With AMSET without the carriers' screening of phonons (r²SCAN's bands fitted to HSE06's, with spin-orbit coupling), we obtain for Si₂BP (No. 122) a relative contribution of polar optical phonons to electron scattering in the pure crystal at 600 K of 69 %, an AMSET peak σS² along the most favourable axis divided by σS² along the least favourable axis at equal n-type doping and 600 K of 3.3, a maximum n-type power factor along the best axis at 600 K (AMSET) of 58.7 μW/(cm K²), a σ (AMSET, ne = 10¹⁹ cm⁻³, T = 600 K) of 202 S/cm and an electron mobility at n = 10¹⁹ cm⁻³ and 600 K (AMSET) of 126 cm²/Vs.

Calculations on AlGaCu₂S₄ (No. 82) (element: S, hole: whole) with r²SCAN, with a whole hole yield a first inflection point of the S K-edge with a full core hole of 2471.9 eV, an energy of the first absorption maximum at the sulfur K edge in the full-core-hole (FCH) approximation of 2475.3 eV, a X-ray absorption cross section at the first maximum of the sulfur K edge in the full-core-hole approximation of 0.150 Mb and an energy of the strongest S K-edge peak (full core hole) of 2475.3 eV.